| crystal | symmetry | theory | remark | E_mix (ref. Sc3YN4 and In3YN4, both P21/m) [meV atom⁻¹] |
|---|---|---|---|---|
| Y2In5ScN8 | Pm, no. 6 | optB88-vdW | doubtful: it includes the strain energy of another functional's geometry | 16.18 |